First-principles data

## PbGeCS in P3m1, trigonal, under biaxial strain of -0.5% in the (0001) plane
PBE+D3(BJ) results
remark: doubtful
DOS near E_F (about ±0.2 eV): 0.089 states/eV per atom

## ZnCd2SeTe2 in Imm2, orthorhombic, under biaxial strain of +1% in the (100) plane
LDA results
hole conductivity effective mass (directional harmonic mean): 0.114 m_0
strain energy: 1.580 meV/atom
mean in-plane stress (negative in compression): 0.855 GPa

## ordered InP0.8Sb0.2 in R3m, rhombohedral, under biaxial strain of -1% in the (0001) plane
GFN1-xTB (tight binding) results
strain energy: 1.815 meV/atom
mean in-plane stress (negative in compression): -1.026 GPa

## Ge2Sb2Se2Te3 in Cm, monoclinic, under biaxial strain of -1.2% in the (001) plane
MACE-MPA-0 (machine-learned potential) results
strain energy: 1.711 meV/atom
mean in-plane stress (negative in compression): -0.782 GPa